According to DD-r2SCAN, interstitial B in monoclinic HfO₂ (total spin moment of 0 μB in the +1 charge state and 1 μB in the 0 charge state) (remark: one charge is never the lowest (negative U); from an extrapolated curve; such barriers missed their lab check, and real ones can be far lower) has a classical capture barrier from the configuration-coordinate curves (electron capture at charge +1) of 0.00 eV and a Marcus capture barrier (electron capture at charge +1) of 0.01 eV.
According to HSE06, a C vacancy adjacent to Si-site Ti in 4H-CSi (at the h site of C and the k site of Si, spin moment 0 μB in charge state 0 and 1 μB in charge state -1) (remark: the spin is unsure; a lower electronic state was found; from an extrapolated curve; such barriers missed their lab check, and real ones can be far lower) has a classical capture barrier from the configuration-coordinate curves (electron capture at charge 0) of 0.33 eV.
At the r2SCAN level, In on Ga's site next to a vacancy of N in wurtzite GaN [P63mc] (net spin 1 μB at charge +2 and 0 μB at charge +1) (remark: one charge would lose its carrier to a band; such barriers missed their lab check, and real ones can be far lower) shows a classical capture barrier from the configuration-coordinate curves (electron capture at charge +2) of 1.29 eV and a classical capture barrier from the configuration-coordinate curves (hole capture at charge +1) of 0.44 eV.
According to HISS, Os on Si's site in β-Si3N4 [P63/m] (net spin 1 μB at charge -1 and 0 μB at charge -2, in a metastable form at charge -2) (remark: one charge is never the lowest (negative U); a lower electronic state was found; such barriers missed their lab check, and real ones can be far lower) has a classical capture barrier from the configuration-coordinate curves (electron capture at charge -1) of 0.14 eV and a Marcus capture barrier (electron capture at charge -1) of 0.11 eV.